Ru in Fm-3m, no. 225, (110)[1-10] shear loading, all other σij = 0 by RPBE (remark: the same calculation in r2SCAN missed its lab check; in r2SCAN an instability sets in before the peak) -> τ_ideal (true shear stress, first peak) 26.0 GPa
Ga2O3 in R-3c, no. 167, α-Al2O3 structure type, shear plane (0001), shear direction [2-1-10], other σij = 0 by GGA-PBEsol (remark: the same calculation in r2SCAN missed its lab check) -> τ_ideal (true shear stress, first peak) 9.43 GPa